{"compound": "(1̄11) facet of monoclinic HfO₂ hydroxylated to 2.3 terminal and 2.3 bridging OH sites per nm²", "system": "band of the O-H stretch of OH bonded to two Hf (2 modes per cell) at the reacting site before the step O-H* + HfCp2Cl2 → O-Hf(C5H5)2Cl* + HCl, 1.3 nm² cell", "method": "PBEsol", "remark": "such values missed their lab check in r2SCAN+rVV10; other bonds also changed, which the equation doesn't show", "harmonic band position averaged over modes with intensities as weights [cm-1]": 3636}